Crystal	System	Theory	Remark	C_Q(¹⁷O) [MHz]	EFG tensor asymmetry
low-density a-InGaZnO₄ model with ρ = 4.75 g·cm⁻³	O atom (neighbours Ga at 1.84 Å (which has 3 O), Zn at 1.87 Å (4 O), Zn at 1.92 Å (4 O); 2.97 Å from the defect) at an O vacancy holding one H (charge -1; as H on metal; the missing O was bonded to 1 Ga and 3 Zn; nearest metals Ga at 1.7 Å, Zn at 1.8 Å, Zn at 2.1 Å, Ga at 3.7 Å and In at 3.7 Å)	DFT (r2SCAN)	such values missed their lab check; a learned potential made the glass; it may ionize in a larger cell; metals trap two of the electrons, and in HSE06 such forms are almost never as stable as charge +1	4.98	0.39